Computed values

crystal  space group  method  result  measured
Mg4TaN4  C2  DFT (r2SCAN)  E_f -1.09 eV per atom  -
Te (tellurium)  Pm-3m  r2SCAN+D4  ρ_calc 6.63 g/cc; decomposition energy (negative if stable) 73 meV/atom; N(EF) 0.54 per eV per atom  Te (hexagonal-rhombohedral, metallic, P3121): density 6.24 g/cm³
Fe2VO4  Imma  r2SCAN+U  highest magnetic moment on any atom 3.93 Bohr magnetons; magnetisation μ0M 1.07 T  Fe2VO4 (spinel, Fd-3m): saturation moment per atom 0.109 μB (4.2 K)
CaPtH6  P63mc  DFT (r2SCAN)  magnetization M 0.00 μB/atom  -